DFT results

compound, space group, case, method, remark, theoretical strength in hydrostatic tension at the first true-stress peak [GPa], average engineering linear strain at the stress maximum [%], theoretical strength σ_th as a fraction of the triaxial elastic modulus 3B
RuSi, Pm-3m, hydrostatic tensile loading, r²SCAN, not checked against measurements; in r2SCAN an instability sets in before the peak, 41.4, 14, 0.050